First-principles data

compound; system; theory; remark; log10 of the uptake rate ratio of Cu(111) to HfO2 at 150 °C; log10 of the uptake rate ratio of Cu(111) to HfO2 at 250 °C
clean Cu(111) surface versus an a-HfO2 surface with 6.7 OH groups per nm²; "initial uptake of (cyclopentadienyl)tris(dimethylamido)hafnium after the inhibitor methanesulfonic acid (100 Pa; a layer with a one-molecule gap in each cell wherever it stays), under 10 Pa of precursor"; transition-state theory on optB88-vdW//r²SCAN+rVV10 (no better than guessing on published processes); "r2SCAN+rVV10 missed its lab check on sticking probabilities; first steps on ideal surfaces, not a film's selectivity; one patch of a glass that a learned potential made; this approach missed its lab check on selectivity; uptake on Cu(111) is rough; uptake on HfO2 may be too low"; 15.8; 13.7